Simulation summary

PtZrTaNbS8 (No. 10) by PBE+D3(BJ) => formation energy -1.01 eV per atom
ordered Cd0.25Mg0.75Se0.5Te0.5 (No. 6) by PET-OMAD-S (machine-learned potential) => formation energy -0.85 eV per atom
TiO (Pm-3m) by DFT (PBE) (remark: doubtful: it includes the strain energy of another functional's geometry) => formation energy -2.56 eV per atom [experiment: TiO (NaCl type, Fm-3m): formation enthalpy -517 kJ/mol]
Cr2AlNbSe6 (R3) by DFT (PBE) (remark: doubtful: it includes the strain energy of another functional's geometry) => formation energy -0.59 eV per atom
MnFePd2 (No. 47) by PET-OMat-S (machine-learned potential) => formation energy -0.08 eV per atom
MoSeTe (No. 12) by PBE+D2 (remark: doubtful: it includes the strain energy of another functional's geometry) => formation energy -0.43 eV per atom
NaScMn2O4 (No. 129) by PBE+U => formation energy -2.26 eV per atom
WReSe4 (P-6m2) by DFT (PBEsol) (remark: doubtful: it includes the strain energy of another functional's geometry) => formation energy -0.34 eV per atom
TaRu3C4 (Cmmm) by PET-OMAD-S (machine-learned potential) => formation energy 0.49 eV per atom
ZrTa7Si8 (No. 47) by revTPSS (remark: doubtful: it includes the strain energy of another functional's geometry) => formation energy -0.36 eV per atom
Hg2SnF6 (No. 162) by SevenNet-0 (machine-learned potential) => formation energy -1.65 eV per atom
LiRhPtBi (No. 216) by MACE-MPA-0 (machine-learned potential) => formation energy -0.28 eV per atom
BaNi2GeSi (No. 107) by MACE-MPA-0 (machine-learned potential) => formation energy -0.48 eV per atom
Na3TaSe4 (No. 217) by r2SCAN meta-GGA => formation energy -1.16 eV per atom
HfGeSi4N8 (Pm) by revPBE (remark: doubtful: it includes the strain energy of another functional's geometry) => formation energy -0.66 eV per atom
Al2YLuO6 (No. 156) by SevenNet-l3i5 (machine-learned potential) => formation energy -3.05 eV per atom
Cd2Hg2SeTe3 (Cm) by RPBE => formation energy -0.41 eV per atom
RbLaSn2S6 (No. 123) by DFT (PBEsol) => formation energy -0.90 eV per atom
Sn3S2Se4 (No. 164), P-3m1 atomic arrangement with 33% mixed pairs by DFT-LDA (remark: doubtful: it includes the strain energy of another functional's geometry) => formation energy -0.36 eV per atom
La2ScGaO6 (No. 14) by MACE-MPA-0 (machine-learned potential) => formation energy -3.27 eV per atom
VPtSSe3 (No. 156) by PBE+D3(BJ) => formation energy -0.53 eV per atom
WMoSiN (No. 25) by DFT (PBE) => formation energy -0.11 eV per atom
ScGaSb2 (No. 156) by RPBE (remark: doubtful: it includes the strain energy of another functional's geometry) => formation energy -0.29 eV per atom
ErCrSb3 (Pbcm) by DFT (PBE) => formation energy -0.39 eV per atom